First-principles data

Calculations on a free-standing (100) film of 12 cation layers cut from antipolar orthorhombic (Pbca) Hf0.5Zr0.5O2 (indexed on a 10.0 × 5.2 × 5.1 Å cell, Hf and Zr in alternate planes, bare) with r2SCAN+rVV10 (remark: not checked against measurements) yield a mean bond length of O bound to 2 cations (at the surface) of 1.98 Å, a mean Bader charge of O bound to 2 cations (at the surface) of -1.23 e, a mean bond length of O bound to 4 cations (at the surface) of 2.22 Å and a mean Bader charge of O bound to 4 cations (at the surface) of -1.37 e.
Calculations on an M-phase (P21/c) ZrO2 (-111) film with 5 layers of metal ions and vacuum on both sides (clean surface, 1×2 supercell) with r2SCAN+rVV10 (remark: not checked against measurements) yield a mean bond length of O bound to 2 cations (at the surface) of 1.98 Å, a mean Bader charge of O bound to 2 cations (at the surface) of -1.21 e, a mean bond length of O bound to 3 cations (at the surface) of 2.15 Å, a mean Bader charge of O bound to 3 cations (at the surface) of -1.34 e, a mean bond length of O bound to 4 cations (at the surface) of 2.20 Å and a mean Bader charge of O bound to 4 cations (at the surface) of -1.37 e.
With r2SCAN+rVV10, we obtain for an M-phase (P21/c) HfO2 (-101) film with 8 layers of metal ions and vacuum on both sides (clean surface, 2×1 supercell) (remark: not checked against measurements) a mean bond length of O bound to 2 cations (at the surface) of 2.01 Å, a mean Bader charge of O bound to 2 cations (at the surface) of -1.27 e, a mean bond length of O bound to 3 cations (at the surface) of 2.11 Å and a mean Bader charge of O bound to 3 cations (at the surface) of -1.30 e.